Calculations on rock salt SnTe with DFT (PBEsol) yield a B0 of 47 GPa. Experiment gives SnTe (Fm-3m) a bulk modulus of 44.7 GPa (cubic, single crystal, 150 K, from single-crystal elastic constants). Calculations on BaCoFeP₂ (I-4m2) with DFT (PBEsol) yield a B0 of 102 GPa. Calculations on Cr₂Pd₅Pt (I4/mmm) with DFT (PBEsol) (remark: not the ground state) yield a B0 of 207 GPa. With PET-OMat-S (machine-learned potential), we obtain for Rh5NiAl6 (Immm) a B0 of 182 GPa.